DFT results

r²SCAN shifted to the HSE06 gap gives orthorhombic LaRhO<sub>3</sub> (lanthanum rhodium oxide) (Imma, no. 74) a calculated onset above band gap of 0.29 eV, an onset of direct absorption at 10 per μm of 2.61 eV, a direct absorption at 589 nm of 0.061 per μm and an efficiency of an ideal solar cell 0.5 μm thick by direct absorption of 13.8 %.
r²SCAN shifted to the HSE06 gap with spin–orbit coupling gives tetragonal Zn<sub>2</sub>GeTe<sub>4</sub> (I-42m, no. 121) a calculated onset above band gap of 0.52 eV, an onset of direct absorption at 10 per μm of 1.87 eV, a direct absorption at 589 nm of 20 per μm and an efficiency of an ideal solar cell 0.5 μm thick by direct absorption of 17.6 %.